Calculations on PtZnSn<sub>2</sub> [P-3m1] with PBE yield an E<sub>f</sub> of -0.32 eV atom⁻¹.
With PET-OMat-S (machine-learned potential), we obtain for an atomically thin sheet of Janus SnSSe (1-layer slab) (remark: doubtful: it includes the strain energy of another functional's geometry) an E<sub>f</sub> of -0.35 eV atom⁻¹.
With PET-MAD-S 1.6 (machine-learned potential), we obtain for an atomically thin sheet of ZrSnTe<sub>4</sub> [P2/m] (1-layer slab) (remark: doubtful: it includes the strain energy of another functional's geometry) an E<sub>f</sub> of -0.56 eV atom⁻¹.
Calculations on PtPdGeSi [Pm] with r²SCAN yield an E<sub>f</sub> of -0.54 eV atom⁻¹.
Calculations on CsGaS<sub>2</sub>-mC16 [C2/c] with MACE-MPA-0 (machine-learned potential) yield an E<sub>f</sub> of -1.08 eV atom⁻¹.
Calculations on Li<sub>2</sub>TaNbO<sub>6</sub> [C2] with PBE yield an E<sub>f</sub> of -2.63 eV atom⁻¹.
With PBEsol, we obtain for Ag<sub>2</sub>PdSn [Pmmn] an E<sub>f</sub> of -0.22 eV atom⁻¹.
With PET-OMat-S (machine-learned potential), we obtain for TiAlN<sub>2</sub> [P3m1] an E<sub>f</sub> of -1.31 eV atom⁻¹.
With PBEsol, we obtain for HfZrC<sub>2</sub> [Pmmn] an E<sub>f</sub> of -0.97 eV atom⁻¹.
With r²SCAN, we obtain for Nb<sub>2</sub>AlC MAX phase [P6<sub>3</sub>/mmc] (remark: doubtful: it includes the strain energy of another functional's geometry) an E<sub>f</sub> of -0.63 eV atom⁻¹.
When Sb2S3 (orange) is measured, the formation enthalpy is -147.3 kJ/mol. With PET-OMat-S+D3(BJ) (machine-learned potential), we obtain for Sb2S3 [C2/m] an E<sub>f</sub> of -0.34 eV atom⁻¹.
Calculations on ScZrGa<sub>2</sub>Ge<sub>2</sub> [Amm2] with LDA (remark: doubtful: it includes the strain energy of another functional's geometry) yield an E<sub>f</sub> of -0.63 eV atom⁻¹.